{"compound": "monoclinic HfO2", "space_group": "P21/c", "system": "S on O's site next to interstitial Cu, charge 0, spin 1/2, on the O site with 3 Hf at a mean 2.08 Å, about C1 symmetry, nucleus: Hf with 7 O at 2.03 to 2.29 Å, 4.4 Å from the atom with the most spin", "method": "r²SCAN on HSE06 geometries", "remark": "hardly checked against measurements for such a metal; this charge is never the stable one; the orbital term is left out, and may be large; the isotropic part lacks core polarization", "isotropic component of the ¹⁷⁷Hf hyperfine tensor [MHz]": 41.3, "¹⁷⁷Hf anisotropic hyperfine parameter b (A∥ = a + 2b) [MHz]": 1.09}